DFT results

the study of adsorption in HSE06+D4 (starting from r2SCAN's structures) gives the (111) surface of fcc Ir (space group Fm-3m) a HSE06-D4 adsorption energy of CO of -2.62 eV.

the study of adsorption in HSE06+D4 (starting from r2SCAN+rVV10's structures) predicts that a (010) slab of orthorhombic GeScTe4 (space group Cmc21, No. 36) has a HSE06-D4 adsorption energy of CO of -0.13 eV.

the study of adsorption in HSE06+D4 (starting from r2SCAN's structures) predicts that the (010) surface of La2Pd4Cu3 (space group Cmce) has a HSE06-D4 adsorption energy of CO of -1.25 eV.

the study of adsorption in HSE06+D4 (starting from r2SCAN+rVV10's structures) gives the (10-10) surface of RbNb6Se8 (space group P-3) a HSE06-D4 adsorption energy of CO of -2.62 eV.